Simulation summary

Al0.25Ga0.75N/GaN(0001) with the Al0.25Ga0.75N coherently strained to the substrate, Ga atom (bonded to 3 N at 1.86 to 1.87 Å; 2.4 Å from the defect's centre; 1.7 Å into the GaN from the interface at the N face (000-1) of GaN) at an N vacancy (charge +3; 0.9 Å into the GaN from the interface at the N face (000-1) of GaN) in a stack by HSE06 ΔSCF (remark: atoms' shifts narrowly missed their lab check; one small model of the interface; the alloy is an ordered stand-in) -> ΔBE(Ga 2p) vs. the interior average of defect-free GaN 1.89 eV
Cu2O(100) with 5.6 bridging OH per 100 Å² (model for the native oxide on copper), reaction O-H* + Ru(cymene)(chd) → O-Ru(chd)(cymene·H)* (Ru(cymene)(chd) = (1,3-cyclohexadiene)(p-cymene)ruthenium), lateral cell area: 1.43 nm² by rev-vdW-DF2//r²SCAN+rVV10 (remark: r2SCAN+rVV10 missed its lab check on barriers; a lower path may exist) -> ΔE‡ relative to the separated reactants 0.85 eV